{"compound": "LaAlWO₆", "space_group": "P312", "method": "GAM", "electron effective mass [m₀]": 1.50}
{"compound": "RuCu3Al4", "space_group": "P4/mmm", "method": "BLYP", "remark": "doubtful: it includes the strain energy of another functional's geometry", "heat of formation [eV/atom]": -0.31}
{"compound": "In₅NAs₂Sb₂", "space_group": "R3m", "method": "MACE-MPA-0 (machine-learned potential)", "heat of formation [eV/atom]": 0.05}
{"compound": "MnRh₂Cd₄", "space_group": "P4/mmm", "method": "BEEF-vdW", "atomic volume [Å³/atom]": 19.7}
{"compound": "SiC₂N₄", "space_group": "Pn3̄m", "system": "+1.2% (111) biaxial strain", "method": "DD-PBE0", "optical transition energy (median) [eV]": 9.820}
{"compound": "zinc ferrite (ZnFe₂O₄)", "space_group": "I4₁/amd", "method": "MS-B86bl", "highest spin magnetic moment among all atomic sites [μB]": 4.018, "measured": "ZnFe2O4 (spinel, Fd-3m): ordered moment = 4 μB (for Fe, extrapolated to 0 K)"}
{"compound": "Mn₂Ni₃AlS₈", "space_group": "R3̄m", "method": "HISS", "near-Fermi-level density of states (DOS, window half-width ≈ 0.4 eV) [states/eV per atom]": 0.258, "spin polarisation in the vicinity of the Fermi level [%]": -78.56, "highest spin magnetic moment among all atomic sites [μB]": 4.434}
{"compound": "HfTi₂N₃", "space_group": "C2/m", "method": "DFT-r2SCAN", "near-Fermi-level density of states (DOS, window half-width ≈ 0.4 eV) [states/eV per atom]": 0.385}
{"compound": "TiVRh", "space_group": "P2/c", "system": "+3% (001) biaxial strain", "method": "DFT-HSE06", "calculated Eg [eV]": 0.00}
{"compound": "Ti₂TaCu₆", "space_group": "P6/mmm", "system": "pressure: 6 GPa", "method": "PET-OMAD-S (machine-learned potential)", "atomic volume [Å³/atom]": 12.5}
{"compound": "1T-niobium disulfide", "space_group": "P3̄m1", "system": "under uniaxial strain of -1% in the [112̄0] direction", "method": "r2SCAN+D3(BJ)", "average transverse strain [%]": 0.204}
{"compound": "LaRhH6", "space_group": "R-3m", "method": "r2SCAN+rVV10", "remark": "doubtful", "electron effective mass [m₀]": 0.57}